{"formula": "monoclinic MnSb2S4", "sg": "C2/m, No. 12", "xc": "r2SCAN+rVV10 and HSE06", "ε_s": 22.8}
{"formula": "rhombohedral Li8PuO6", "sg": "R-3, No. 148", "case": "at 300 K", "xc": "r²SCAN", "median heat-carrier MFP [nm]": 35, "v_median of heat-carrying phonons [km s⁻¹]": 3.4, "median heat-carrier lifetime [ps]": 8.1}
{"formula": "tetragonal Sr2NiTeO6", "sg": "I4/m, No. 87", "xc": "r2SCAN+U", "total magnetic moment per atom [μB per atom]": 0.00}
{"formula": "tetragonal AgAl5Se8", "sg": "P-42m, No. 111", "xc": "r2SCAN+SOC", "intrinsic S at 900 K [uV/K]": -399}